formula  case  method  remark  initial-state O 1s binding-energy shift (relative to its element's mean in the defect-free film) [eV]  initial-state O 1s binding-energy shift (relative to the same atom without the defect) [eV]
InGaZnO4 in a low-density amorphous state at 4.75 g/cm³  O atom (bonded to 2 In and 1 Ga; 3.24 Å from the defect) at an O vacancy holding one H (charge -1; as H on metal; the missing O was bonded to 2 In and 1 Zn; nearest metals In at 2.1 Å, In at 2.1 Å, Zn at 2.2 Å, Zn at 2.7 Å and Zn at 3.6 Å)  r2SCAN meta-GGA  not checked against measurements; a learned potential made the glass; metals trap two of the electrons, and in HSE06 such forms are almost never as stable as charge +1; without the cell's charged background, about 0.2 eV higher per unit of positive charge; with the core hole its sign may differ  0.06  -0.40